We ran HSE06 ΔSCF on r2SCAN+rVV10 geometries on a C atom (in a molecule with no bond to the surface; bonded to 3 H and N; one of 8 alike) of intact adsorbed Zr(NMe2)4 on α-cristobalite SiO2(101) with 2.4 OSiMe3 and 2.4 OH per nm² (coverage 0.61 per nm²) (remark: not checked against measurements; one of several forms of this termination) and found that its core-level C 1s binding-energy shift (relative to C bonded to 3 H and N in gaseous Zr(NMe2)4, a mean over 8 such atoms) is -0.80 eV.
We ran PBEsol ΔSCF on r2SCAN+rVV10 geometries on a C atom (bonded to 3 F and C) of intact adsorbed CF3COOH on clean (-111) face of HfO2 in the monoclinic phase (θ = 0.76 nm⁻²) (remark: not checked against measurements; at best metastable, as a reacted form is lower; a bond of the surface opens) and found that its core-level C 1s binding-energy shift (relative to C bonded to 3 F and C in gaseous CF3COOH) is -2.04 eV.